Calculated properties

the reaction HCOOH* → CHOH* + O* on Ru(0001) precovered with 4.9 C2H5 per nm², 1.02 nm² cell | RPBE//rev-vdW-DF2 (remark: not checked against measurements; the layer rearranges into a higher form than its reference, and a lower one may exist; an adsorbed state may be short-lived; the layer has a lower arrangement that the search missed; the search may have missed a lower arrangement of the layer) | energy change of the surface reaction, each species adsorbed on its own: 0.09 eV